DFT results

Calculations on a neutral Ca-on-W antisite defect (Ca_{W}) in W₂CaB₆ (Immm) (27-atom cell, from the pure elements) with PET-MAD-S 1.6 (machine-learned potential) yield a defect formation energy of 4.02 eV. Calculations on a neutral La-on-Al antisite defect (La_{Al}) (4-fold site) in SnAl₃Pt₄La₂ (P-4m2) (30-atom cell, from the pure elements) with rev-vdW-DF2 (remark: doubtful: it includes the strain energy of another functional's geometry) yield a defect formation energy of 0.99 eV.